Computed values

When Mn3Pb3Se5Te in P3m1, #156 is calculated with PBEsol, the DOS within ~0.4 eV of E_F is 0.267 states/eV per atom, the spin polarization near the Fermi level is -12.21 % and the largest local magnetic moment (spin contribution) is 4.253 μB.
When HfZrFe4 in P-3m1 is calculated with rev-vdW-DF2, the DOS within ~0.4 eV of E_F is 0.954 states/eV per atom, the spin polarization near the Fermi level is -11.93 % and the largest local magnetic moment (spin contribution) is 1.850 μB.
We ran LDA on Y7Ir2Te2 in Imm2, #44 and found that its DOS within ~0.4 eV of E_F is 0.839 states/eV per atom.
When Sn2Re2STe7 in P3m1, #156 is calculated with r²SCAN+rVV10, the DOS within ~0.4 eV of E_F is 0.562 states/eV per atom.
When C20H20F6O4PS12 in P-1, #2 is calculated with TM, the DOS within ~0.4 eV of E_F is 0.068 states/eV per atom.
When NiPtTe10 in C2/m, #12 (-2% (001) biaxial strain) is calculated with r2SCAN, the DOS within ~0.4 eV of E_F is 0.368 states/eV per atom, the E(ε) − E(0) is 6.801 meV atom⁻¹ and the mean in-plane stress σ_∥ (positive = tensile) is -1.931 GPa.
We ran r2SCAN on Ru2Ir9Co in P4/mmm, #123 (P = 1.5 GPa) and found that its DOS within ~0.4 eV of E_F is 0.919 states/eV per atom, its spin polarization near the Fermi level is -2.54 % and its largest local magnetic moment (spin contribution) is 1.977 μB.
We ran rev-vdW-DF2 on AgAuCu3In in P3m1, #156 and found that its DOS within ~0.4 eV of E_F is 0.297 states/eV per atom.
When MgFePdPt in Pmma, #51 (ordering with Pmma symmetry, 100% of pairs unlike) is calculated with PBEsol, the DOS within ~0.4 eV of E_F is 0.683 states/eV per atom, the spin polarization near the Fermi level is -60.49 %, the largest local magnetic moment (spin contribution) is 3.044 μB and the energy relative to the Pmmm ordering is -5.151 meV atom⁻¹.
We ran PBEsol on pyrochlore bismuth iridate (-0.8% axial strain in the [111] direction) and found that its DOS within ~0.4 eV of E_F is 0.339 states/eV per atom, its E(ε) − E(0) is 0.664 meV atom⁻¹ and its tension-positive uniaxial stress is -1.904 GPa.
We ran r2SCAN on MnPtCuAl in F-43m, #216 (↑↑↓↓ spin order) and found that its DOS within ~0.4 eV of E_F is 0.378 states/eV per atom and its largest local magnetic moment (spin contribution) is 3.960 μB.
When NbMn3Ga2C2 in P3m1, #156 (ferromagnetically ordered) is calculated with r2SCAN, the DOS within ~0.4 eV of E_F is 0.429 states/eV per atom, the spin polarization near the Fermi level is -20.05 % and the largest local magnetic moment (spin contribution) is 2.508 μB.
When Sc3As2Se in P63/mmc, #194 is calculated with vdW-DF-cx, the DOS within ~0.4 eV of E_F is 0.324 states/eV per atom.
When NpSn3 in Pm-3m is calculated with r2SCAN, the DOS within ~0.4 eV of E_F is 0.802 states/eV per atom and the largest local magnetic moment (spin contribution) is 3.968 μB. Experimentally, it has an ordered moment of 0.28 μB (for Np).
We ran PBEsol on Ta2PdPtGe2 in Pmc21 and found that its DOS within ~0.4 eV of E_F is 0.538 states/eV per atom.
We ran PBEsol on Fe6Pd5Ni in Immm, #71 and found that its DOS within ~0.4 eV of E_F is 0.722 states/eV per atom, its spin polarization near the Fermi level is -54.67 %, its Hill shear modulus is 89.73 GPa, its Young's modulus E in the Hill approximation is 234.0 GPa, its largest local magnetic moment (spin contribution) is 2.902 μB and its Poisson's ratio ν_H in the Hill approximation is 0.304.
We ran r2SCAN on Sn5Pb4Si3 in P3m1, #156 (-1.5% (11-20) biaxial strain) and found that its DOS within ~0.4 eV of E_F is 0.185 states/eV per atom, its E(ε) − E(0) is 4.152 meV atom⁻¹ and its mean in-plane stress σ_∥ (positive = tensile) is -1.315 GPa.
When Ni2GeSe4 in Fd-3m, #227 is calculated with LAK, the DOS within ~0.4 eV of E_F is 0.680 states/eV per atom.
When ZrMn6AlIn3Sn2 in P-6m2, #187 (ferromagnetically ordered) is calculated with optB88-vdW, the DOS within ~0.4 eV of E_F is 0.933 states/eV per atom, the spin polarization near the Fermi level is 3.25 % and the largest local magnetic moment (spin contribution) is 2.114 μB.
We ran r2SCAN on indium antimonide (InSb) in Cmcm, #63 (-1% (010) biaxial strain) and found that its DOS within ~0.4 eV of E_F is 0.368 states/eV per atom, its E(ε) − E(0) is 1.514 meV atom⁻¹ and its mean in-plane stress σ_∥ (positive = tensile) is -0.903 GPa.
When CaPd4O8 in R-3m, #166 (+3% (0001) biaxial strain) is calculated with LDA (remark: doubtful: the average over energy may be far from the value at the Fermi level itself, and can even change the other way), the DOS within ~0.4 eV of E_F is 0.714 states/eV per atom.
When Fe4Co4SiGe3 in Cc is calculated with HSE06, the DOS within ~0.4 eV of E_F is 0.295 states/eV per atom, the spin polarization near the Fermi level is -23.37 % and the largest local magnetic moment (spin contribution) is 3.011 μB.
We ran v2-sregTM on FeCo2Rh in Pnma, #62 and found that its DOS within ~0.4 eV of E_F is 1.259 states/eV per atom, its spin polarization near the Fermi level is -26.77 % and its largest local magnetic moment (spin contribution) is 2.691 μB.
We ran r²SCAN+D3(BJ)-ATM on Ti8AgPdZn2 in I4/mmm, #139 (-0.5% axial strain in the [001] direction) and found that its DOS within ~0.4 eV of E_F is 0.656 states/eV per atom, its E(ε) − E(0) is 0.086 meV atom⁻¹ and its tension-positive uniaxial stress is -0.290 GPa.
We ran LDA on InBiSe2 in C2/m and found that its DOS within ~0.4 eV of E_F is 0.082 states/eV per atom.
When NbPt in Pnma is calculated with HISS, the DOS within ~0.4 eV of E_F is 0.443 states/eV per atom.
When PdPt3Ga8 in Pm-3m, #221 is calculated with PBEsol (remark: doubtful), the DOS within ~0.4 eV of E_F is 0.368 states/eV per atom.
We ran LDA on TiMo3S2Te6 in P3m1, #156 (P = 3 GPa) and found that its DOS within ~0.4 eV of E_F is 0.345 states/eV per atom.
When Lu2Co3NiSi4 in Ibam (Ibam order with 25% unlike pairs) is calculated with HSE06, the DOS within ~0.4 eV of E_F is 0.293 states/eV per atom.
When Cu2CdSnTe4 in Aem2, #39 is calculated with HSE06, the DOS within ~0.4 eV of E_F is 0.155 states/eV per atom.
We ran LAK on NiPt3Si8 in Pm-3m, #221 (+2.4% (110) biaxial strain) and found that its DOS within ~0.4 eV of E_F is 0.266 states/eV per atom and its mean in-plane stress σ_∥ (positive = tensile) is 4.419 GPa.
We ran TASK on Mg2TaO3 in Immm, #71 (at the lattice parameters of Mg2VO3) (remark: doubtful: a missing or small moment may come from starting with too little spin, or none) and found that its DOS within ~0.4 eV of E_F is 0.278 states/eV per atom.